Simulation summary

GGA-PBEsol gives the (10-10) face of PtAu (space group P63/mmc, No. 194) (9.7 Å slab) a vacuum work function of 5.6 eV.

HSE gives the (11-20) face of Hf2ZrC2N (space group P-3m1, No. 164) (9.8 Å slab) a vacuum work function of 3.2 eV.

BEEF-vdW predicts that the (11-20) surface of Ru2Co3Ni2 (space group R3m) (6.4 Å film) has a vacuum work function of 4.7 eV.

HSE predicts that the (10-10) face of Ca2YGa6 (space group P6/mmm, No. 191) (19.0 Å slab) has a vacuum work function of 4.2 eV.

GGA-PBEsol gives the (110) face of ZrPd4Zn5 (space group P4/mmm, No. 123) (8.7 Å slab) a vacuum work function of 4.6 eV.

N12 predicts that the (10-11) face of Ni6ZnGa8 (space group R-3, No. 148) (11.1 Å slab) has a vacuum work function of 4.2 eV.

r²SCAN gives the (001) face of LaRhGe (space group C2/m, No. 12) (15.6 Å slab) a vacuum work function of 2.6 eV.

r²SCAN+SOC gives the (010) face of Sr2Cu (space group Pnma, No. 62) (8.6 Å slab) a vacuum work function of 2.7 eV.

WC predicts that the (11-20) surface of Ag6Cu (space group R-3m) (4.3 Å film) has a vacuum work function of 4.2 eV.

HSE predicts that the (110) face of PuIn (space group P4/mmm, No. 123) (6.6 Å slab) has a vacuum work function of 3.5 eV.

HSE gives a (10-10) thin film of WCr2 (thickness of about 8 Å, with substitution of the outermost Cr by Mo) a vacuum work function of 4.5 eV.

r²SCAN+SOC gives a nanosheet of SnTiNb2S8 (space group C2, No. 5) (1-layer) a vacuum work function of 5.6 eV.

TM predicts that the (100) face of BaAu3Si (space group I4mm, No. 107) (9.3 Å slab) has a vacuum work function of 3.6 eV.

MGGAC gives the (001) surface of NiAl12 (space group Im-3) (11.2 Å film) a vacuum work function of 4.1 eV.

GGA-PBEsol predicts that the (11-20) face of Ru2CoAg (space group P3m1, No. 156) (4.0 Å slab) has a vacuum work function of 4.4 eV.

HSE12 gives the (10-10) face of Sc6PtTe2 (space group P-62m, No. 189) (13.4 Å slab) a vacuum work function of 3.3 eV.

HSE predicts that the (100) face of Sc4Ge2O (space group I4/mmm, No. 139) (10.3 Å slab) has a vacuum work function of 3.3 eV.

rev-vdW-DF2 gives the (11-20) face of BaZnGa (space group P63/mmc, No. 194) (10.9 Å slab) a vacuum work function of 3.0 eV.

r²SCAN+D3(BJ) gives the (001) face of BaIn2Ir4Sn4 (space group I-42m, No. 121) (9.6 Å slab) a vacuum work function of 4.5 eV.

GGA-PBEsol predicts that the (110) face of Zr2PdGa (space group P4/mmm, No. 123) (4.3 Å slab) has a vacuum work function of 3.8 eV.

r²SCAN gives the (100) surface of IrPd2Zn5 (space group I4/mmm) (5.8 Å film) a vacuum work function of 4.6 eV.

GGA-PBEsol gives the (010) surface of In3AlN3P (space group Cm) (3.6 Å film) a vacuum work function of 4.4 eV.

EV93 predicts that a (100) thin film of IrNi3B2 (~11 Å thick ({111} of the parent cubic lattice), outermost Ir replaced by Pd) has a vacuum work function of 4.0 eV.

GGA-PBEsol gives the (100) face of HfNi2Si2 (space group P4/nmm, No. 129) (5.5 Å slab) a vacuum work function of 4.7 eV.